Calculated properties

When a Ga atom (bonded to 4 O at 1.82 to 1.87 Å) in InGaZnO₄ in the amorphous phase (quenched, defect-free, sample ID 8) is calculated with r2SCAN meta-GGA (remark: such values missed their lab check; a learned potential made the glass), the ⁷¹Ga QCC (C_Q) is 13.4 MHz and the asymmetry η_Q of the quadrupole coupling tensor is 0.26.
We ran PBEsol ΔSCF on r2SCAN+rVV10 geometries on a surface Ru atom (bonded to 9 Ru, and to O of the adsorbate; 1.2 Å below the adsorbate-free surface's top heavy atom) beside intact adsorbed MeCHO on Ru(0001) with one hcp-bound O atom per four top-layer Ru atoms (2×2 periodicity) (areal coverage of 0.99 per square nanometer) and found that its ruthenium 3d5/2 electron binding energy below the Fermi level after calibration against a single experimental peak is 279.79 eV and its E_B(Ru 3d5/2) − E_B(substrate Ru 3d5/2) is -0.20 eV.
We ran ωB97M-V without VV10//ωB97X-D3(BJ) on gaseous AlH2(NH3) (name: amminedihydridoaluminium) (remark: not checked against measurements) and found that its mean electronic polarisability at zero frequency is 9.39 Å3.
We ran ωB97X-D3(BJ) on gaseous P(CF3)3⁺ (doublet, cation of: tris(trifluoromethyl)phosphine) and found that its P Hirshfeld charge is 0.43 e, its Hirshfeld charge on each trifluoromethyl ligand is 0.19 e, its spin population (Hirshfeld) of the phosphorus atom is 0.76 and its Hirshfeld spin population on each trifluoromethyl ligand is 0.08.
We ran r2SCAN meta-GGA on germanium (Ge) [Fd3̄m] (under [111] uniaxial compressive stress) and found that its transverse strain along [11̄0] at 20% compressive strain is 6.6 %.
When the reaction O-[C5H15N2Si]* + Ru(EtCp)2 → O-Ru(EtCp)* + [C5H15N2Si]EtCp (Ru(EtCp)2 = bis(ethylcyclopentadienyl)ruthenium) at a full inhibitor layer of tris(dimethylamino)(methyl)silane (bound by SiMe(NMe2)3 + H* → SiC5H15N2* + C2H7N; 1.4 per nm²) on amorphous SiO₂ with 4.1×10¹⁴ OH/cm² (1.45 nm² slab cell, gas phase at 10 Pa) is calculated with transition-state theory on HSE06-D3(BJ)//r2SCAN+rVV10 (remark: not checked against measurements; from a constrained structure, not a true saddle; one patch of a glass that a learned potential made; the final products' energy is unknown; the slab has a lower form; with estimated vibrations), the log10(net TOF / s⁻¹) at 150 °C, without competing reactions is -54.6, the log10(net TOF / s⁻¹) at 250 °C, without competing reactions is -44.8 and the log10(net TOF / s⁻¹) at 350 °C, without competing reactions is -38.1.
When the gas-phase dissociative ionization e⁻ + FeCp(NH2) → FeCp⁺ + NH2 + 2 e⁻ is calculated with PBE0-D3(BJ)//ωB97X-D3(BJ) (remark: not checked against measurements), the 0 K thermochemical threshold energy is 10.15 eV.
We ran DFT (PBEsol) on antisite disorder in titanium disilicide (TiSi₂) [Cmcm] (degree of long-range order η = 0.91, 1 for perfect order, 0 for a random alloy) and found that its g(E_F), electronic density of states per atom at the Fermi level is 0.32 states/(eV atom) and its ΔE per atom with respect to the ideal crystal is 0.091 eV/atom.